HSE06-D3//r2SCAN+rVV10 gives SiCl4 on Ge(100)(2×1) with a single SH and a single H on each dimer, the SH groups aligned on one side of the row (molecularly adsorbed at 0.78 per nm²) (remark: not checked against measurements) an energy of adsorption, negative when adsorption is favorable of -0.43 eV.
PBEsol + Boltzmann transport predicts that fcc Cu(110) with a thin melt-quenched Cu2O overlayer (layer atom density 39 per nm², sample mean (N = 2), simulation cell area 108 Å²) (remark: the same calculation in r2SCAN missed its lab check; a learned potential made the layer) has a diffusivity of surface scattering, 1 - p (0 if perfectly specular) of 0.626, a Δρ·d per surface, thick-film limit, averaged over current directions of 8.20 μΩ cm nm, a Δρ·d per surface, thick-film limit, I ∥ [1-10] of 7.77 μΩ cm nm and a Δρ·d per surface, thick-film limit, I ∥ [001] of 8.63 μΩ cm nm.
RPBE//rev-vdW-DF2 gives the reaction CH3C(O)CCHC(CCH)CH(C)CH2* → CH2CH(C)C(CCH)CHC* + CH3CO* on Ru(10-15) an activation energy (Ea) relative to the adsorbed reactant state of 0.63 eV.
PBEsol ΔSCF on HSE06 geometries gives an O atom (bonded to 3 Hf at 2.02 to 2.66 Å; 5.3 Å into the amorphous HfO2 from the SiO2/HfO2 interface nearest the channel's upper face) in a stack of La-doped HfO2/SiO2/Si(001) (remark: atoms' shifts narrowly missed their lab check; one small model of the interface; includes this model's interface dipole) a shift in oxygen 1s binding energy from the average for atoms inside the amorphous SiO2 layer atop the channel of -2.41 eV, an initial-state contribution to the O 1s core-level shift relative to the mean line position inside the amorphous SiO2 on the upper face of the channel of -0.89 eV and a screening contribution to the O 1s binding-energy shift, referenced to the average inside the amorphous SiO2 on top of the channel of -1.52 eV.
r2SCAN + T-matrix and Boltzmann transport predicts that a Ca atom occupying a Ga lattice site (Ca_{Ga}) in β-gallium(III) oxide (space group C2/m) (1×10²⁰ defects per cm³ on octahedral gallium sites, each of charge -1, ignoring scattering by free electrons and holes, mean over crystal directions) (remark: this method missed its lab check on dopants that give free carriers) has a κL (300 K, defect mass perturbation only) of 18.4 W m⁻¹ K⁻¹.
DFT (r2SCAN) predicts that the self-trapped-hole peroxide state (q = +2) in a-In-Ga-Zn-O with In:Ga:Zn = 1:3:6 (on atoms within a few Å of an O site at the VBM, initial bond lengths O–Ga 1.87 Å and O–Zn 1.94, 1.95, 2.24 Å) (remark: a learned potential made the glass; not checked against measurements, and a related check on crystals missed; a single hole may be bound too weakly; one site in one model; the holes would rather be in the valence band) has a U_eff of -0.10 eV.
DFT (PBEsol) predicts that S substituting for Ir at the metastable form of the coincidence interface of IrAl(110) with O-terminated α-quartz SiO2(0001) (one solute per 1.27 nm² of interface, lattice-matched at 10:6 surface cells with a 0° twist, mismatch strain of 1.4% and -0.6% taken up by SiO2) (remark: not checked against measurements; an idealized interface, with no sites tried inside the SiO2; the partner has distorted; the clean interface may be only metastable) has a solute binding energy at the most stable site relative to a substitutional site in bulk IrAl, negative if bound of -4.49 eV.
r2SCAN-D4//PBE0-D3(BJ) predicts that the gas-phase reaction Zn(NEt2)2 + NH3 → Zn(NH2)(NEt2) + HNEt2 (remark: not checked against measurements) has a ΔH_rxn at 298 K of 6.0 kJ/mol.
ωB97M-V//ωB97X-D3(BJ) predicts that the gas-phase dissociation GaPhCl2⁺ → GaPhCl + Cl⁺ (remark: not checked against measurements) has a 0 K dissociation energy of 8.11 eV.
transition-state theory on rev-vdW-DF2//r2SCAN+rVV10 gives the reaction Ru(tmm)(CO)3 → C7H5O3Ru* + H* (by C-H scission; Ru(tmm)(CO)3 = tricarbonyl(trimethylenemethane)ruthenium) at a full inhibitor layer of bis(dimethylamino)dimethylsilane (bound by SiMe2(NMe2)2 → SiC6H17N2* + ½ H2; 0.7 per nm²) on pristine Co(0001) (1.47 nm² supercell, gas pressure 10 Pa) (remark: not checked against measurements; assumes that the H is carried off; with estimated vibrations) a log10(r_net / s⁻¹) per site at 150 °C, competing reactions neglected of 4.2, a log10(r_net / s⁻¹) per site at 250 °C, competing reactions neglected of 4.2 and a log10(r_net / s⁻¹) per site at 350 °C, competing reactions neglected of 4.1.
r2SCAN+rVV10 gives the band of the O-H stretch of OH bonded to Si (one mode per cell) at the reacting site after the step H2O(g) → OH* + H* (at the two atoms of one dimer (bare Si and bare Si)) on clean Si(001)-2×1 (2.4 nm² cell) (remark: not checked against measurements; this method's intensities are noisy on Si and Ge, and weak ones by twofold or more; the product may have lower forms) an integrated IR absorption intensity per cell, polarised along the surface normal of 20 km/mol.
rev-vdW-DF2 gives MoCl4(ads) on H-precovered Mo(110) with an H areal density of 10.7 × 10^14 cm⁻² (A = 1.12 nm²) (remark: this method missed its lab check on clean surfaces; it may split as it lands) an Ead (negative = bound) of -4.44 eV.